DFT results

With r2SCAN, we obtain for Sc4Pd5Cu (space group P4/mmm) an elastic constant (C11) of 158 GPa, an elastic constant (C12) of 110 GPa, an elastic constant (C13) of 115 GPa, an elastic constant (C33) of 147 GPa, an elastic constant (C44) of 48.7 GPa and an elastic constant (C66) of 58.7 GPa. With HSE06, we obtain for Rb2KGaCl6 (space group P-3m1) a computed band gap of 4.77 eV. Calculations on Eu2Cd2As3 (space group C2/m) with r²SCAN+rVV10 yield a states at the Fermi level of 0.13 per eV per atom. Calculations on CsRbEu2Sb2 (space group P4mm) with r²SCAN+U yield a mean spins with what they induce (Eu) of 6.95 μB. Calculations on CaLaPdAg (space group F-43m) with r2SCAN yield a volume of 24.7 Å³/atom. With r2SCAN, we obtain for V3Cr2Ni (space group P4/mmm) a volume of 12.5 Å³/atom. Calculations on InSn2Bi (space group P4/mmm) with r²SCAN+rVV10 yield a states at the Fermi level of 0.39 per eV per atom. With r²SCAN+rVV10, we obtain for Na2In2GeS6 (space group Cc) a mean Bader charge (Na) of 0.87 e, a mean Bader charge (In) of 1.36 e, a mean Bader charge (Ge) of 1.43 e and a mean Bader charge (S) of -0.98 e. Calculations on V3MoRu (space group C2/m) with r2SCAN yield a unscreened plasma energy of free electrons of 5.22 eV, a least unscreened plasma energy over polarisations of 5.05 eV, a lowest plasmon of 10.79 eV, a sunlight absorbed by an opaque piece of 35 %, a daylight through a 10 nm film of 12 % and a width of hyperbolic range of 0.00 eV. Calculations on CoPt2 (space group I4/mmm) with r2SCAN (remark: metallic, and in good metals electrons carry most of the heat) yield an electronic thermal conductivity by Wiedemann Franz at 300 K (PBEsol) of 180 W/(m K), a bulk over shear modulus of 2.42, a longitudinal sound speed of 4.58 km/s, a transverse sound speed of 2.36 km/s, a mean sound speed of 2.64 km/s, a Debye temperature of 326 K and a minimum lattice thermal conductivity of 0.89 W/(m K). Calculations on YRhPdSn (space group F-43m) with r2SCAN yield a reflectance (450 nm) of 42 %, a reflectance (550 nm) of 41 %, a reflectance (633 nm) of 48 % and a reflectance (650 nm) of 50 %. Calculations on Sc3IrGe3 (space group Cmcm) with r2SCAN yield a computed band gap with spin-orbit coupling of 0.00 eV. With r2SCAN, we obtain for Y7Rh3 (space group P63mc) a nearest neighbours (Y–Rh) of 2.81 Å. Calculations on Pd7As2Te (space group I4/mmm) with r2SCAN yield an interband ε2 (0.5 eV) of 100, an interband ε2 (0.75 eV) of 56, an interband ε2 (1 eV) of 50, an interband ε2 (1.25 eV) of 24, an interband ε2 (1.5 eV) of 19 and an interband ε2 (2 eV) of 14. Calculations on Ba12Pd6In (space group Im-3) with r2SCAN yield a magnetisation of 0.047 T and a spin polarisation at Fermi level of 15 %. Calculations on Sr2YTaO6 (space group C2/m) with r²SCAN shifted to the HSE06 gap yield a refractive index at 589 nm (along b) of 1.98, a refractive index at 589 nm (at 18° from a) of 1.99 and a refractive index at 589 nm (at 17° from c) of 2.00.